At the rev-vdW-DF2//r²SCAN+rVV10 level, the reaction Ta(NMe2)5 → Ta(NMe2)4* + NMe2* (dissociative adsorption) on unpassivated Mo(110) surface (1.12 nm² slab cell) (remark: not checked against measurements) shows a reaction energy relative to the separated reactants of -2.68 eV and a product energy referenced to the separated reactants, at the energetically preferred site found of -3.80 eV. According to r²SCAN on r²SCAN+rVV10 geometries, the reaction Y-O + HF → Y-F + H-O of one molecule with one Y-O bond in Y₂Si₂O₇ in non-crystalline form (for one 2.41 Å bond chosen for a low-energy transition state, attacked Y bonded to 8 O, leaving O bonded to 1 Si and 3 Y at 96°, 101° and 151° to that bond) (remark: the same calculation in r2SCAN+rVV10 missed its lab check on reaction energies; a learned potential made the glass; other bonds change too; the search is unsure in glasses with a metal; the molecule falls apart with no barrier; the attacked bond doesn't fully break) has an E(product) − E(empty glass) − E(free molecule) of -1.52 eV. At the optB88-vdW//r²SCAN+rVV10 level, the reaction [C2H3O2]* + Ru(tmm)(CO)3 → [C2H3O2]Ru(tmm)(CO)2* + CO (Ru(tmm)(CO)3 = tricarbonyl(trimethylenemethane)ruthenium) at a full inhibitor layer of acetic acid (bound by AcOH + OH* → C2H3O2* + H2O; 3.4 per nm²), less one molecule per cell, on a-SiO₂ (4.1 OH/nm²) (lateral cell area: 1.45 nm²) (remark: not checked against measurements; one patch of a glass that a learned potential made; the slab has a lower form) shows a reaction energy from the separated reactants to the adsorbed products of 0.55 eV and an overall reaction energy, separated reactants to separated products of 0.80 eV. According to rev-vdW-DF2, SiH₂* → SiH* + H* on Ru(101̄1) (remark: not checked against measurements) has a ΔE of reaction with adsorbates at infinite separation of -0.87 eV. According to ωB97M-V//r²SCAN+rVV10, the reaction [C4H10O3P]H* + HfCl4 → [C4H10O3P]HfCl3* + HCl at a full inhibitor layer of butylphosphonic acid (bound by BuPO3H2 + OH* → PC4H10O3* + H2O; 3.3 per nm²) on a-HfO₂ (6.7 OH/nm²) (lateral cell area: 1.19 nm²) (remark: not checked against measurements; one patch of a glass that a learned potential made) has a reaction energy from the separated reactants to the adsorbed products of -1.07 eV. At the RPBE//rev-vdW-DF2 level, the reaction Ir(CH2CHCH2)(CO)3* + H* → Ir(CO)3* + CH3CHCH2* on Ir(111) (remark: this method puts whole depositions too far uphill; a bond is so stretched that an adsorbate may be little more than its pieces; a ligand is bound by another atom than usual) shows a ΔE of reaction with adsorbates at infinite separation of -0.51 eV. According to rev-vdW-DF2//r²SCAN+rVV10, the reaction toluidine → C7H8N* + H* (by N-H scission; toluidine = p-toluidine) on bare Cu(111) slab (lateral cell area: 0.88 nm²) (remark: not checked against measurements) has a ΔE_rxn (separated reactants → adsorbed products, surface annealed) of -0.37 eV. According to rev-vdW-DF2, the elementary step SiHBr* → SiBr* + H* over the silicon-terminated (021) facet of C49-phase TiSi₂ (axis convention a < c < b) (remark: not checked against measurements) has a ΔE of reaction with adsorbates at infinite separation of -0.48 eV. According to r²SCAN+rVV10//rev-vdW-DF2, the conversion of Al(iPr2AMD)(CH₃)₂* to Al(CH₃)₂* and iPr2AMD* on NiAl(110) with both Al and Ni in the terminating layer (iPr-amd: N,N'-diisopropylacetamidinate) (remark: this method puts whole depositions too far uphill) has a ΔE of reaction with adsorbates at infinite separation of -0.37 eV. At the optB88-vdW//rev-vdW-DF2 level, the surface reaction CH₂C(O)O* + O* ⟶ CHC(O)O* + OH* on the Rh(111) slab (remark: not checked against measurements) shows a ΔE of reaction with adsorbates at infinite separation of 0.60 eV.